Q: What does Boltzmann equation in r2SCAN give for EuGd₃S₄ [Pmmm, orthorhombic] (remark: without scattering by electrons or spins; metallic, and in good metals electrons carry most of the heat; the lattice part leaves out scattering by electrons, so may be too high)?
A: The max-to-min anisotropy ratio of the phonon thermal conductivity at room temperature from r²SCAN BTE calculations is 1.12, the lowest directional κ_L at room temperature (r2SCAN, phonon BTE) is 53.68 W/mK and the Tr(κ_L)/3 (r2SCAN, T = 300 K) is 57.48 W/mK.

Task: estimate the Boltzmann equation in r2SCAN+rVV10 result for In4SbP3 [Amm2] (remark: without scattering by electrons).
Answer: max-to-min anisotropy ratio of the phonon thermal conductivity at room temperature from r²SCAN BTE calculations 1.25, lowest directional κ_L at room temperature (r2SCAN, phonon BTE) 13.92 W/mK and average lattice thermal conductivity at room temperature (r2SCAN+rVV10) 15.27 W/mK

Q: What does Boltzmann equation in r2SCAN give for Gd₂ZrO₅ [Cmcm, orthorhombic] (remark: without scattering by spins)?
A: The max-to-min anisotropy ratio of the phonon thermal conductivity at room temperature from r²SCAN BTE calculations is 1.66, the minimum over directions of the r2SCAN lattice thermal conductivity (LTC) at room temperature is 6.52 W/mK and the average κ_L at room temperature (BTE, r2SCAN) is 9.05 W/mK.

Task: estimate the Boltzmann equation in r2SCAN result for BaY2NiO5 [Immm] (remark: without scattering by spins).
Answer: max-to-min anisotropy ratio of the phonon thermal conductivity at room temperature from r²SCAN BTE calculations 1.54, lowest directional κ_L at room temperature (r2SCAN, phonon BTE) 2.71 W/mK and average κ_L at room temperature (BTE, r2SCAN) 3.44 W/mK

Task: estimate the Boltzmann equation in r2SCAN result for Ga₈BiAs₇ [F-43m, cubic].
Answer: max-to-min anisotropy ratio of the phonon thermal conductivity at room temperature from r²SCAN BTE calculations 1.00, lowest directional κ_L at room temperature (r2SCAN, phonon BTE) 18.41 W/mK, r2SCAN BTE mode-averaged phonon linewidth normalized by frequency at room temperature 0.50 % and Tr(κ_L)/3 (r2SCAN, T = 300 K) 18.4 W/mK

Task: estimate the Boltzmann equation in r2SCAN result for Mg₂ZnTe₃ [Cc, monoclinic].
Answer: max-to-min anisotropy ratio of the phonon thermal conductivity at room temperature from r²SCAN BTE calculations 1.12, lowest directional κ_L at room temperature (r2SCAN, phonon BTE) 10.23 W/mK, r2SCAN BTE mode-averaged phonon linewidth normalized by frequency at room temperature 0.88 % and average κ_L at room temperature (BTE, r2SCAN) 10.72 W/mK

Q: What does Boltzmann equation in r2SCAN+rVV10 give for AgGa₂AsSe₂ [I-4m2, tetragonal]?
A: The max-to-min anisotropy ratio of the phonon thermal conductivity at room temperature from r²SCAN BTE calculations is 2.91, the lowest directional κ_L at room temperature (r2SCAN, phonon BTE) is 0.77 W/mK, the mean phonon Γ/ω (r2SCAN+vdW, 300 K) is 3.9 % and the average κ_L at room temperature (BTE, r2SCAN) is 1.75 W/mK.

Task: estimate the Boltzmann equation in r2SCAN result for MgIn10O16 [R3m].
Answer: max-to-min anisotropy ratio of the phonon thermal conductivity at room temperature from r²SCAN BTE calculations 1.38, lowest directional κ_L at room temperature (r2SCAN, phonon BTE) 5.75 W/mK, r2SCAN average phonon linewidth-to-frequency ratio at room temperature 1.6 % and average κ_L at room temperature (BTE, r2SCAN) 7.20 W/mK

Task: estimate the Boltzmann equation in r2SCAN result for Mn2FeTaO6 [R3] (remark: without scattering by spins).
Answer: max-to-min anisotropy ratio of the phonon thermal conductivity at room temperature from r²SCAN BTE calculations 1.03, lowest directional κ_L at room temperature (r2SCAN, phonon BTE) 4.26 W/mK and average κ_L at room temperature (BTE, r2SCAN) 4.29 W/mK

Task: estimate the Boltzmann equation in r2SCAN+rVV10 result for defect chalcopyrite ZnGa₂Te₄ [I-4, tetragonal].
Answer: max-to-min anisotropy ratio of the phonon thermal conductivity at room temperature from r²SCAN BTE calculations 1.11, lowest directional κ_L at room temperature (r2SCAN, phonon BTE) 5.39 W/mK, mean phonon Γ/ω (r2SCAN+vdW, 300 K) 0.8 % and average κ_L at room temperature (BTE, r2SCAN) 5.58 W/mK

Q: What does Boltzmann equation in r2SCAN give for Gd₅Ru₂O₁₂ [C2/m, monoclinic] (remark: without scattering by spins)?
A: The max-to-min anisotropy ratio of the phonon thermal conductivity at room temperature from r²SCAN BTE calculations is 1.42, the lowest directional κ_L at room temperature (r2SCAN, phonon BTE) is 8.10 W/mK and the average κ_L at room temperature (BTE, r2SCAN) is 9.52 W/mK.

Q: What does Boltzmann equation in r2SCAN give for NaPdF₃ [P-1, triclinic] (remark: without scattering by spins)?
A: The max-to-min anisotropy ratio of the phonon thermal conductivity at room temperature from r²SCAN BTE calculations is 1.74, the lowest directional κ_L at room temperature (r2SCAN, phonon BTE) is 1.24 W/mK and the Tr(κ_L)/3 (r2SCAN, T = 300 K) is 1.6 W/mK.